We ran HSE06+D3(BJ) on strontium indate (C2/m, no. 12) and found that its calculated electronic band gap is 2.2 eV. In the lab, SrIn2O4 (tunnel structure, Pnma) shows a band gap of 3.6 eV.
We ran mBEEF on V2CrGaO6 (R3) and found that its electronic DOS in a window of about ±0.2 eV centered on the Fermi energy is 0.214 states/eV per atom, its spin polarization ratio near the Fermi energy is 100 % and its maximum site-projected spin moment is 2.727 Bohr magnetons.